We ran r²SCAN on the (11-20) surface of Ba2PtCuZn6 (R-3m) (9.9 Å film) and found that its workfunction is 3.33 eV. We ran HSE06+D3(BJ) on a 2D sheet of Sn2S2SeTe (Pm) (layer count 1) (remark: doubtful: it includes the strain energy of another functional's geometry) and found that its formation energy from the elements is -0.26 eV per atom. When a (010) slab of Ca2PtP (Amm2) (4.3 Å thick) is calculated with HISS, the calculated Eg is 0.00 eV. We ran WC on the (110) surface of MnZn2N3 (Cmc21) (9.4 Å film) (remark: not the ground state; doubtful: it includes the strain energy of another functional's geometry) and found that its surface energy per unit area is 1.70 J/m^2. We ran DFT-LDA on Zr4RhGa (I422) and found that its calculated Eg is 0.00 eV. When C_P (9-fold site) in MgCo6P4 (P-6m2) (1/12 substitution) is calculated with DFT-LDA (remark: doubtful: it includes the strain energy of another functional's geometry), the energy of substitution is 3.17 eV. When K2MnHgCl6 (P-1) is calculated with r²SCAN (remark: not the ground state), the me* is 0.45 mₑ. We ran optB88-vdW on a (010) slab of YScMn2CSi2 (Cm) (7.4 Å thick) and found that its magnetic moment is 0.45 μ_B/atom. When a (110) slab of RuPtNi2 (P4/mmm) (5.6 Å thick) is calculated with GGA-PBEsol, the workfunction is 5.21 eV. When a 2D sheet of In8TeS2Se5 is calculated with HSE, the calculated maximum gap around the Fermi energy is 2.273 eV and the calculated HOMO-LUMO gap is 2.273 eV. When Vac_O^0 (site 1 of 3) in Hf3VO8 (C2/m) (36-atom simulation cell) is calculated with r²SCAN+rVV10, the cell spin magnetic moment is 5 μ_B and the largest local magnetic moment (spin contribution) is 1.447 μ_B. When TiRuNiAl (F-43m) is calculated with r²SCAN, the average DOS within approximately ±0.4 eV of the Fermi level is 0.664 states/eV per atom. We ran GGA-PBEsol on a neutral In vacancy (10-fold site) in Ba4SrIn6 (P-6m2) (33-atom cell, from the pure elements) and found that its E_form is 1.19 eV. We ran PBEsol+SOC on TiAl3-type VPd3 (remark: not the ground state) and found that its average DOS within approximately ±0.2 eV of the Fermi level is 0.836 states/eV per atom, its largest local magnetic moment (spin contribution) is 0.356 μ_B and its largest absolute orbital contribution to an atom's magnetic moment is 0.007 μ_B. We ran optB88-vdW on the (010) surface of Pt5In (Cmmm) (17.9 Å film) and found that its workfunction is 5.78 eV. We ran GGA-PBEsol on a thin film exposing the (010) face of TlCdSb (≈10 Å thick, Tl → Na substitution at the outermost Tl sites) and found that its ionisation energy is 4.09 eV. When YZnRhGe2 (I-4m2) is calculated with SevenNet-0 (machine-learned potential) (remark: without LO-TO splitting), the highest Γ-point phonon frequency is 210 1/cm. We ran HSE on a (010) slab of Ba2Cu2BiS5 (C2/m) (6.0 Å thick) and found that its calculated Eg is 0.00 eV. We ran HSEsol on a (100) slab of LaRuNAs (P4/nmm) (4.0 Å thick) and found that its average DOS within approximately ±0.2 eV of the Fermi level is 0.514 states/eV per atom. When Sn_Ir^0 (site 2 of 3) in Sc2Ir3Sn2 (R3m) (28-atom simulation cell) is calculated with DFT-LDA, the average DOS within approximately ±0.4 eV of the Fermi level is 0.320 states/eV per atom. We ran r²SCAN+D3(BJ)-ATM on a neutral O interstitial in ZnIn2TiO6 (R3) (40-atom cell, from the pure elements) and found that its E_form is 1.46 eV. We ran HSE on Zr substituting for W in ZnWO4 (P2/c) (1 in 8) (remark: doubtful: it includes the strain energy of another functional's geometry) and found that its energy of substitution is 2.17 eV. We ran optB86b-vdW on a thin film exposing the (001) face of WAl (roughly 12 Å in thickness, a {100} face of the cubic parent, outermost aluminum substituted with copper) and found that its workfunction is 4.82 eV. When a (100) slab of FeIr2Pt (I-4m2) (7.6 Å thick) is calculated with r²SCAN, the calculated Eg is 0.00 eV.